Simulation summary

InAl7N2P6 (space group Pmm2, no. 25) / PET-OMAD-S (machine-learned potential) / cell volume per atom: 18.0 Å³/atom